Calculated properties

hexagonal close-packed lutetium
functional: PBE0
local spin moment on Lu: 0.37 Bohr magnetons